{"compound": "substitutionally doped 2H-WS2 (P63/mmc, As on S, site fraction 6.25%, N_As = 2.3×10²¹ cm⁻³)", "system": "bulk layered crystal, periodic array of neutral dopants, at the undoped r2SCAN+rVV10 lattice, no spin-orbit coupling", "method": "LAK on r2SCAN+rVV10 geometries", "remark": "the same calculation in HSE06 missed its lab check", "rigid-band optical mass of the undoped host at the same hole density [m₀]": 0.848, "rigid-band unscreened plasma energy of the pristine host at equal hole density [eV]": 1.93}